Q: What does r²SCAN give for Ag₃Pd₃O₈ [R-3m, No. 166]?
A: The magnetic moment per atom is 0.07 μ_B/atom.

Q: What does r2SCAN+rVV10 give for RaHfBr₆ [R-3, No. 148]?
A: The magnetic moment per atom is 0.00 μ_B/atom.

Q: What does r2SCAN+U+rVV10 give for eskolaite (Cr₂O₃)?
A: The enthalpy of formation is -2.39 eV/atom.
As measured, Cr2O3 (R-3c) has a formation enthalpy of -1139.7 kJ/mol (298 K).

Task: estimate the r2SCAN+rVV10 result for GaPoI [R3m].
Answer: crystal density 6.17 g/cm³ and energy of cohesion 2.68 eV/atom

Task: estimate the r2SCAN+rVV10 result for LuCuOSe [P4/nmm].
Answer: magnetic moment per atom 0.00 μ_B/atom

Q: What does r²SCAN give for TiFeRu4Al2 [I41/amd]?
A: The average volume per atom is 13.4 A^3/atom.

Task: estimate the r2SCAN+U result for MnO(OH)₂ [Cc, No. 9].
Answer: average volume per atom 7.2 A^3/atom

Q: What does PBE give for AgCl₂ [Pbca, No. 61]?
A: The average volume per atom is 26.7 A^3/atom.

Q: What does r2SCAN+U give for La2MnVO6 [C2/m]?
A: The enthalpy of formation is -3.13 eV/atom.

Q: What does RPBE give for K₂NaIF₂ [P4/mmm, No. 123] (compare: mixture)?
A: The V_0 (RPBE) is 27.08 A^3/atom and the ΔE_f (RPBE) is -2.214 eV/atom.

Q: What does PBE give for YCu₅S₄ [P-1, No. 2] (NSP calculation)?
A: The crystal density is 5.16 g/cm³ and the energy of cohesion is 4.03 eV/atom.

Task: estimate the PBE result for RbSn₂IrS₆ [C2/m, No. 12].
Answer: enthalpy of formation -0.68 eV/atom

Task: estimate the r²SCAN result for BaPd₄Ge₄ [I4/m, No. 87].
Answer: average volume per atom 19.9 A^3/atom

Q: What does r2SCAN+rVV10 with independent particles and G0W0's gap, where absorption reaches 1 per μm give for TaI₂Cl₂ [Immm, No. 71] (gap: G0W0, wavelength: 450, thickness: 500) (remark: 0.59 eV above the gap)?
A: The photon energy at which the absorption coefficient reaches 1 μm⁻¹ is 2.90 eV.

Q: What does PBE give for Zr2Ga [I4/mcm]?
A: The crystal density is 6.82 g/cm³, the signed distance to the hull of all other phases (positive above) is -13 meV atom⁻¹, the energy of cohesion is 5.48 eV/atom and the electronic density of states at the Fermi level N(E_F) is 0.94 per eV per atom.

Q: What does r2SCAN+U give for K₈Ni₂Mo₃O₁₆ [P1, No. 1] (remark: the magnetic order is undecided)?
A: The maximum magnetic moment on an individual atom is 0.83 μ_B, the μ_0M is 0.04 T and the energy of the lowest non-ferromagnetic order relative to the ferromagnetic state is 0.0 meV per magnetic atom.